DFT results

[PBEsol on HSE06 geometries] SiO2 on Si(001) under 1.5% biaxial tension, Si dangling bond (backed by three Si, a centre of the Pb family) (charge -1; 0.7 Å into the Si from the interface; nearest its centre are Si at 0.0 Å, Si at 2.3 Å and Si at 2.4 Å) in a stack (remark: atoms' shifts narrowly missed their lab check; one small model of the interface): defect-induced initial-state Si 2p CLS of a single atom at 3.6 Å from the centre of the defect = -0.37 eV, defect-induced initial-state Si 2p CLS of a single atom at 3.7 Å from the centre of the defect = -0.37 eV, defect-induced initial-state Si 2p CLS of a single atom at 3.9 Å from the centre of the defect = -0.39 eV, defect-induced initial-state O 1s CLS of a single atom at 4.0 Å from the centre of the defect = -0.34 eV, defect-induced initial-state O 1s CLS of a single atom at 4.1 Å from the centre of the defect = -0.37 eV, defect-induced Si 2p XPS binding energy shift in the initial-state approximation, averaged over the 3 atoms forming the lower-valued of 2 sets located 4.1 Å from the center of the defect = -0.41 eV
[LAK ΔSCF on r2SCAN geometries] amorphous 1:3:2 indium-gallium-zinc oxide, Ga atom (neighbours O at 1.88, 1.88, 1.95 and 2.02 Å; H at 1.71 Å; nearest metal In at 3.01 Å; 1.71 Å from the defect) at an O vacancy holding one H (charge +1; as H on metal; the missing O was bonded to 1 In and 2 Ga; nearest metals Ga at 1.8 Å, In at 2.1 Å, Ga at 2.8 Å, Ga at 3.2 Å and Ga at 3.2 Å) (remark: not checked against measurements; a learned potential made the glass; without the cell's charged background, about 0.2 eV higher per unit of positive charge): Ga 2p chemical shift in binding energy, referenced to the average of all Ga sites in the defect-free film = 0.06 eV
[rev-vdW-DF2] Pt_3/Si(100)-p(2×2), clean, asymmetric dimers, most stable structure found, including reactions with the surface (remark: the same calculation in r2SCAN+rVV10 missed its lab check; an atom lies within the surface; it reacts with the surface, and a lower structure may well be missing): binding energy per atom relative to isolated adatoms (positive = bound) = 0.82 eV
[r2SCAN-D4//PBE0-D3(BJ)] gas-phase reaction CF3Cl → CF3 + Cl: DH_298 (bond dissociation enthalpy) = 350.5 kJ/mol
[DFT (r2SCAN)] amorphous Ga-Zn-O with Ga:Zn = 5:1, Ga atom (with a share of the trapped electrons; neighbours O at 1.81, 1.84, 1.85 and 1.85 Å; nearest metal Ga at 2.80 Å; 2.34 Å from the defect) at an O vacancy (charge 0; the missing O was bonded to 2 Ga and 2 Zn; nearest metals Zn at 1.6 Å, Ga at 1.6 Å, Zn at 2.2 Å, Ga at 2.3 Å and Ga at 3.2 Å) (remark: such values missed their lab check; a learned potential made the glass): C_Q (e²qQ/h) of ⁷¹Ga = 28.1 MHz, electric-field-gradient (EFG) asymmetry η = 0.46
[ωB97M-V//ωB97X-D3(BJ)] gaseous WF2Cl⁻, triplet, anion of: chlorodifluorotungsten (remark: the singlet is spin-contaminated, so the true gap is probably about twice this): singlet–triplet splitting ΔEST (singlet minus triplet, no ZPE) = 0.30 eV
[DFT-PBEsol] Cu [Fm-3m], solute Ru on the (111) surface, unreconstructed, with the A step (close-packed, with a square microfacet), on the vicinal (557) surface with terraces 12.4 Å wide, one Ru per 7.6 Å of step, with Ru in place of a step-edge Cu atom (remark: converged only to about 0.04 eV): ΔΦ relative to the clean surface = 0.10 eV
[HSE06 on r2SCAN geometries] low-density non-crystalline InGaZnO4 (mass density 4.75 g/cm³), O atom (bonded to 2 In and 1 Zn at 1.89 to 2.09 Å), pristine structure from quench run 3 (remark: such values missed their lab check; a learned potential made the glass): ¹⁷O quadrupole coupling C_Q (eQV_zz/h) = 5.54 MHz
[r2SCAN+rVV10+SOC] intralayer Mo interstitial in free-standing monolayer 2H-MoTe2 (remark: such values missed their lab check): (+2/+1) double donor level above the valence band = -0.49 eV, (+2/+1) double donor level below the conduction band = 1.53 eV, absolute (+2/+1) transition level (vacuum level = 0) = -5.44 eV, (+1/0) donor level above the valence band = 0.15 eV, (+1/0) donor level below the conduction band = 0.89 eV, absolute (+1/0) transition level (vacuum level = 0) = -4.80 eV
[ωB97M-V/C-PCM//B3LYP-D4] the aqueous cleavage of the Si-O bond of Si(OH)3-OPO(OH)2 (a cluster model of phosphosilicate glass) by acid hydrolysis with H3O⁺, 3 further explicit waters, etchant at 1 mol/L, associative path (remark: this method missed its lab check; in ωB97M-V/SMD it lies below a neighboring minimum, so is no barrier from that side; probably too high, as the hydronium must stay beside the bond): ΔG_TS1 relative to the sum of the isolated reactants (Si–O bond making, T = 25 °C) = 45.6 kJ/mol, free energy of the hydrogen-transfer transition state TS2 with respect to the isolated reactants at 25 °C = 56.5 kJ/mol, G_rel of the 3rd TS (Si-O bond-breaking step, T = 25 °C, zero at isolated reactants) = 51.9 kJ/mol
[ωB97M-V//r2SCAN+rVV10] ClF3 on 4H-SiC(0001) terminated by one H atom per surface Si atom, intact molecule, surface coverage 1.02 nm^-2 (remark: not checked against measurements; at best metastable, as a reacted form is lower in r2SCAN+rVV10): ΔE_ads (negative means binding) = -0.16 eV
[ωB97M-V//ωB97X-D3(BJ)] the gas-phase dissociation TaF4(NHtBu)⁺ → TaF3(NHtBu)⁺ + F (remark: not checked against measurements; the ion is at best metastable): ΔE_diss(0 K) = 3.31 eV
[a collision-limit estimate on ωB97M-V//PBE0-D3(BJ) with Lindemann falloff] the gas-phase reaction SiCl3N(CH3)2 → SiCl3N(CH2)(CH3) + H (remark: not checked against measurements): log10 of the upper-bound rate coefficient in s⁻¹ (300 °C, 100 Pa N2 buffer gas) = -17.9
[PBEsol + Boltzmann transport with a constant mean free path] TlLi2 [Cmcm], at the r2SCAN equilibrium geometry, lattice constants ordered a < c < b (remark: not checked against measurements): transverse orbital magnetoresistance ratio averaged over three axes for field times mean free path of 100 T nm = 1.6 %, transverse orbital magnetoresistance ratio averaged over three axes for field times mean free path of 1000 T nm = 38 %, orbital contribution to the longitudinal magnetoresistance at Bλ = 100 T nm, averaged over x, y and z = 0.51 %, orbital contribution to the longitudinal magnetoresistance at Bλ = 1000 T nm, averaged over x, y and z = 14 %
[PBE0-D3(BJ)] gas-phase reaction WCl5(NEt2) → WCl5 + NEt2: d_reactant(W-N), leaving ligand = 1.928 angstrom, Σ(Wiberg-Mayer bond orders) to the leaving ligand = 1.15, relaxed force constant (1/compliance constant) of the scissile bond = 378 N/m, q_Bader(LG), reactant (LG = leaving group) = -0.14 e, ΔE_elec for dissociation into unrelaxed fragments = 346 kJ/mol
[DFT (r2SCAN)] polar orthorhombic HfO2 [Pca2_1], Si–Si complex (Si_Hf–Si_Hf), charge 0, C1 symmetry, local vibrational mode: the highest of 2 found about its light atoms, mostly of atoms other than the defect's Si and Si: mode kinetic energy fraction on O at 1.72 Å from the defect's Si = 0.53, mode kinetic energy fraction on O at 1.86 Å from the defect's Si = 0.19, kinetic energy distribution (KED) fraction for one oxygen atom in the vicinity of the defect = 0.07, mode kinetic energy fraction on the defect Si with the shorter nearest-neighbor Si–O distance = 0.05, mode kinetic energy fraction on O at 1.71 Å from the defect's Si = 0.02
[RPBE//r2SCAN+rVV10] clean (110) facet of W, (cyclopentadienyl)tris(dimethylamido)hafnium adsorbed, surface cell area 1.13 nm² (remark: not checked against measurements; crowded by its periodic images; the adsorbed molecule has a nearly broken bond): molecular ΔE_ads (negative for binding) = -0.15 eV
[DFT (r2SCAN)] β-CuSe, structure optimized with r2SCAN, axes chosen so that c > b > a: areal ballistic conductance for transport normal to the (001) plane = 0.129 ×10¹⁵ S/m², areal ballistic conductance for transport normal to the (100) plane = 0.398 ×10¹⁵ S/m², areal ballistic conductance for transport normal to the (010) plane = 0.368 ×10¹⁵ S/m², areal ballistic conductance for transport normal to the (110) plane = 0.383 ×10¹⁵ S/m², areal ballistic conductance for transport normal to the (101) plane = 0.390 ×10¹⁵ S/m², areal ballistic conductance for transport normal to the (011) plane = 0.343 ×10¹⁵ S/m²
[r2SCAN with semicore states] amorphous 1:1:2 indium-gallium-zinc oxide, In atom (bonded to 6 O at 2.05 to 2.48 Å), pristine structure from quench run 5 (remark: such values missed their lab check, which had only other elements; a learned potential made the glass): ¹¹⁵In quadrupolar coupling constant C_Q = 81 MHz
[B2GP-PLYP-D3(BJ)//ωB97X-D3(BJ)] gas-phase ion-pair formation e⁻ + SeMe(NCO) → SeMe⁺ + NCO⁻ + e⁻ (remark: not checked against measurements): 0 K thermochemical threshold energy = 7.89 eV
[DFT-PBEsol] wurtzite Ga0.75Sc0.25N with In on 4.17% of the cation sites, stress-free, one quasi-random Ga34Sc12In2N48 cell (remark: the same calculation in r2SCAN+rVV10 missed its lab check): high-frequency dielectric constant perpendicular to the c axis = 6.22, ε∞,∥ = 6.42
[rev-vdW-DF2] freestanding 2H-phase WS2 monolayer with one S atom replaced by C under 2% in-plane biaxial tension (remark: not checked against measurements): formation energy when neutral (from graphite and α-S) = 3.64 eV
[r2SCAN ΔSCF on r2SCAN+rVV10 geometries] Ir(111) slab with a p(2×2) array of O adatoms in threefold fcc positions (¼ monolayer), surface O atom (bonded to 3 Ir, and to Si of the adsorbate; 0.2 Å above the adsorbate-free surface's top heavy atom) beside reacted SiMe3Cl (split into C3H9Si (on O) and Cl (on Ir)), θ = 0.98 nm⁻² (remark: its lab check passed, but had no case like this; other products may be lower): EB(O 1s) (EF = 0, calibrated to one experimental line) = 530.58 eV
[r2SCAN+rVV10] Gd-doped tetragonal (P42/nmc) HfO2 with Gd on 6.25% of cation sites and compensating vacancies on 1.56% of O sites, polar-phase (001) in-plane lattice, ε∥ = -3%, this phase in its lowest-energy epitaxial orientation, single quasirandom Hf30Gd2O63 supercell (remark: this method missed its lab check): tr(ε^S)/3 (static, relative) = 40.1, out-of-plane static dielectric constant at fixed strain, with the fourfold axis along the film normal = 19.1, lowest principal static dielectric constant at constant strain = 19.1, middle eigenvalue of the static dielectric tensor at fixed strain = 48.1, ε_max^S (static, largest principal value) = 53.2
[ωB97M-V//ωB97X-D3(BJ)] gas-phase dissociation GaMe(SH)⁻ → Ga(SH)⁻ + CH3 (remark: not checked against measurements): ΔE_diss(0 K) = 2.57 eV
[scalar-relativistic MP2] an isolated pair of neutral Cr and As atoms, lowest electronic state found, relative to the separate atoms (remark: not checked against measurements; less sure, as one determinant describes the pair poorly): interaction energy ΔE_int at 1.4 Å = 16.58 eV
[CCSD(T)//ωB97X-D3(BJ)] dissociative ionization of gaseous BH2(AsH3) to BH2⁺ + AsH3 + 2e⁻ by electron impact (remark: not checked against measurements; the neutral has a lower form): 0 K thermochemical threshold energy = 9.25 eV
[DD-r2SCAN] HfZrO4 [Pc], interstitial O, an ordered alloy, in its lowest form at each charge (remark: not checked against measurements): relaxation volume in charge state 0 = 6.1 Å3, formation energy sensitivity to equibiaxial tensile strain in the (001) plane for the defect with charge 0, ∂E_form/∂ε = -31 meV/%, formation energy change per unit tensile strain under [100] uniaxial stress, defect charge 0 = -16 meV/%
[PBE0-D3(BJ)//ωB97X-D3(BJ)] gas-phase dissociation SeMe(NCO) → SeMe + NCO (remark: not checked against measurements): bond cleavage energy at 0 K = 2.63 eV
[ωB97M-V//ωB97X-D3(BJ)] gas-phase dissociation InH3(NMe3) → InH2(NMe3) + H (remark: not checked against measurements): bond cleavage energy at 0 K = 3.22 eV
[transition-state theory on ωB97M-V//r2SCAN+rVV10] amorphous Ta2O5 surface bearing 4.7 OH groups per nm², reaction [C5H7O2]* + HfCl4 → Cl* + [C5H7O2]HfCl3* at a full inhibitor layer of acetylacetone (enol) (bound by Hacac + OH* → C5H7O2* + H2O; 3.1 per nm²), 1.27 nm² supercell, gas pressure 10 Pa (remark: not checked against measurements; from a constrained structure, not a true saddle; one patch of a glass that a learned potential made; the slab has a lower form; the top may be a constrained point on the way into the layer; with estimated vibrations): log10 of the rate constant from the adsorbed state in s⁻¹ at 250 °C = 1.4
[LAK with a full core hole on r2SCAN geometries] amorphous 10:1:1 indium-gallium-zinc oxide, O atom (neighbours Zn at 2.04 Å (which has 5 O), In at 2.08 Å (5 O), In at 2.09 Å (6 O)), defect-free, quenched sample 3, rearranged to a lower-energy structure, broadened by 1 eV, energy axis aligned to the experimental ZnO peak (remark: not checked against measurements; a learned potential made the glass): X-ray absorption cross-section σ at O K-edge peak 1 of 3 = 0.62 Mb, O K-edge XANES peak height (absolute cross section, 2nd of 3 peaks) = 0.64 Mb, σ_abs at the 3rd of 3 O K-edge peaks = 0.77 Mb